Calculated properties

compound  case  functional  remark  result
amorphous phase of In-Ga-Zn-O with 1:3:6 cation stoichiometry  Zn atom (bonded to 4 O at 1.89 to 1.97 Å), defect-free, quenched sample 2  LAK on r²SCAN geometries  such values missed their lab check; a learned potential made the glass  C_Q(⁶⁷Zn) 8.1 MHz
amorphous InGaZnO4  Zn atom (bonded to 5 O; to 6 O without the defect; 3.80 Å from the defect) at interstitial H (charge +1; as a hydroxyl; nearest metals Zn at 2.5 Å, In at 2.6 Å, Ga at 3.0 Å, In at 3.0 Å and In at 3.2 Å)  HSE06 on r²SCAN geometries  such values missed their lab check; a learned potential made the glass; includes a lasting rearrangement of the glass  C_Q(⁶⁷Zn) 20.6 MHz
amorphous phase of In-Ga-Zn-O with 1:1:2 cation stoichiometry  Zn atom (bonded to 4 O; 3.18 Å from the defect) at interstitial H (charge +1; as a hydroxyl; nearest metals Zn at 2.2 Å, Zn at 2.4 Å, Zn at 2.5 Å, Ga at 2.5 Å and In at 2.7 Å)  DFT-r2SCAN  such values missed their lab check; a learned potential made the glass  C_Q(⁶⁷Zn) -28.7 MHz; EFG asymmetry parameter η 0.31
amorphous phase of In-Ga-Zn-O with 1:3:2 cation stoichiometry  Zn atom (bonded to 4 O; 2.36 Å from the defect) at an O vacancy holding one H (charge -1; as H on metal; the missing O was bonded to 3 Ga; nearest metals Ga at 1.4 Å, In at 2.1 Å, Zn at 2.4 Å, Ga at 3.3 Å and Ga at 3.4 Å)  LAK on r²SCAN geometries  such values missed their lab check; a learned potential made the glass; metals trap two of the electrons, and in HSE06 such forms are almost never as stable as charge +1  C_Q(⁶⁷Zn) -18.5 MHz
amorphous phase of In-Ga-Zn-O with 1:1:4 cation stoichiometry  Zn atom (bonded to 4 O; 3.12 Å from the defect) at an O vacancy (charge 0; the missing O was bonded to 1 In, 1 Ga and 1 Zn; nearest metals In at 1.1 Å, Zn at 1.8 Å, Ga at 2.9 Å, Zn at 3.1 Å and Zn at 3.3 Å)  DFT-r2SCAN  such values missed their lab check; a learned potential made the glass  C_Q(⁶⁷Zn) -12.8 MHz; EFG asymmetry parameter η 0.73
In-Zn-O in the amorphous phase (In:Zn at. ratio 1:5)  Zn atom (bonded to 4 O; 3.63 Å from the defect) at interstitial H (charge -1; as a hydroxyl; nearest metals Zn at 2.4 Å, Zn at 2.5 Å, In at 2.6 Å, Zn at 2.7 Å and In at 2.9 Å)  DFT-r2SCAN  such values missed their lab check; a learned potential made the glass; it may ionize in a larger cell; metals trap two of the electrons, and in HSE06 such forms are almost never as stable as charge +1  C_Q(⁶⁷Zn) -19.3 MHz; EFG asymmetry parameter η 0.79
In-Zn-O in the amorphous phase (In:Zn at. ratio 1:3)  Zn atom (bonded to 4 O; 3.31 Å from the defect) at interstitial H (charge -1; as H on metal; nearest metals Zn at 1.7 Å, Zn at 1.8 Å, Zn at 2.5 Å, Zn at 2.6 Å and Zn at 3.0 Å)  DFT-r2SCAN  such values missed their lab check; a learned potential made the glass; usually not the lowest form at this charge; includes a lasting rearrangement of the glass  C_Q(⁶⁷Zn) 25.6 MHz; EFG asymmetry parameter η 0.73
amorphous In-Ga-Zn oxide (In:Ga:Zn = 2:1:2)  Zn atom (bonded to 4 O; 3.90 Å from the defect) at an O vacancy holding one H (charge -1; as H on metal; the missing O was bonded to 2 In and 2 Zn; nearest metals In at 2.2 Å, In at 2.2 Å, Zn at 2.5 Å, Zn at 2.9 Å and Zn at 3.0 Å)  DFT-r2SCAN  such values missed their lab check; a learned potential made the glass; it may ionize in a larger cell; metals trap two of the electrons, and in HSE06 such forms are almost never as stable as charge +1; includes a lasting rearrangement of the glass  C_Q(⁶⁷Zn) 24.1 MHz; EFG asymmetry parameter η 0.81
amorphous phase of In-Ga-Zn-O with 5:1:6 cation stoichiometry  Zn atom (bonded to 4 O; 3.39 Å from the defect) at an O vacancy holding one H (charge -1; as H on metal; the missing O was bonded to 4 In; nearest metals In at 1.7 Å, In at 2.2 Å, In at 2.3 Å, In at 2.6 Å and In at 3.7 Å)  HSE06 on r²SCAN geometries  such values missed their lab check; a learned potential made the glass; it may ionize in a larger cell; metals trap two of the electrons, and in HSE06 such forms are almost never as stable as charge +1  C_Q(⁶⁷Zn) 14.0 MHz
Ga-Zn-O in the amorphous phase (Ga:Zn at. ratio 1:2)  Zn atom (bonded to 5 O and 1 H; to 5 O without the defect; 1.80 Å from the defect) at interstitial H (charge -1; as H on metal; nearest metals Ga at 1.6 Å, Zn at 1.8 Å, Zn at 2.8 Å, Ga at 2.9 Å and Ga at 2.9 Å)  HSE06 on r²SCAN geometries  such values missed their lab check; a learned potential made the glass; usually not the lowest form at this charge  C_Q(⁶⁷Zn) -7.3 MHz
amorphous phase of In-Ga-Zn-O with 1:2:1 cation stoichiometry  Zn atom (bonded to 3 O and 1 H; to 4 O without the defect; 1.71 Å from the defect) at an O vacancy holding two H (charge +2; as one H on metal and a hydroxyl; the missing O was bonded to 1 Ga and 3 Zn; nearest metals Zn at 1.8 Å, Zn at 1.9 Å, Zn at 2.1 Å, Ga at 2.4 Å and In at 3.4 Å)  DFT-r2SCAN  such values missed their lab check; a learned potential made the glass  C_Q(⁶⁷Zn) 26.2 MHz; EFG asymmetry parameter η 0.75